Simulation summary

r2SCAN+rVV10 gives K<sub>2</sub>HgSe in Fm-3m, no. 225 a magnetic moment of 0.00 μB/atom.
r²SCAN gives Pt<sub>2</sub>B in Pnnm, no. 58 an energy above competing phases of -42 meV/atom, a cohesive energy of 6.14 eV/atom and a states at Fermi level of 0.20 per eV per atom.
r²SCAN gives SrCu<sub>2</sub>Ge<sub>2</sub> in I4/mmm, no. 139 a volume of 18.4 Å³/atom.
r²SCAN gives lambda-Ta2O5 in Pbam a formation energy of -3.07 eV/atom. As measured, Ta2O5 (phase not stated) has a formation enthalpy of -2091.6 kJ/mol (298 K).